Simulation summary

Compound & Space group & System & Theory & Remark & Result \\
\hline
alumina & R-3 & (0001)-plane biaxial strain: -3% & rigid-ion Morse (force field) & - & strain-induced change in total energy 32.71 meV atom⁻¹; ⟨σ∥⟩ (tension positive) -21.22 GPa \\
TaNbCN & Pm & - & WC & - & electronic density of states near the Fermi level (within about 0.2 eV) 0.581 states/eV per atom \\
Ni2EuGe2 & I4/mmm & - & PBE & - & average volume per atom 17 Å3/atom \\
ZrHfPb2O6 & P4mm & - & LAK & doubtful: it includes the strain energy of another functional's geometry & E_form -2.9 eV/atom \\
ordered MnS0.5Te0.5 & R-3m & - & PET-OMat-S (machine-learned potential) & not the ground state; without LO-TO splitting & highest phonon wavenumber at q = 0 (without LO–TO splitting) 233 cm⁻¹ \\
ScY2AlO6 & R3 & - & MACE-MPA-0 (machine-learned potential) & - & E_form -3.5 eV/atom \\
Zn2NiTi & Fm-3m & - & MACE-MPA-0 (machine-learned potential) & without LO-TO splitting & highest phonon wavenumber at q = 0 (without LO–TO splitting) 247 cm⁻¹ \\
SnPbO2Te & I4mm & - & r²SCAN & - & electronic density of states near the Fermi level (within about 0.2 eV) 0.269 states/eV per atom \\
In4SbAs3 & P-43m & +3% biaxial strain in the (001) plane & PBEsol & - & lowest Γ-point phonon frequency excluding acoustic modes (imaginary reported as negative) 45.49 cm⁻¹ \\
AlCu2ScO4 & P-3m1 & - & PBEsol & - & lowest Γ-point phonon frequency excluding acoustic modes (imaginary reported as negative) 57.06 cm⁻¹ \\
BiSb3Te6 & - & sheet & LAK & doubtful: the k-points may have missed a band edge, or a crossing of bands & ionization potential (IP) 5.0 eV \\
Ga2YN3 & P-3m1 & - & PBE & without LO-TO splitting & highest phonon wavenumber at q = 0 (without LO–TO splitting) 597 cm⁻¹ \\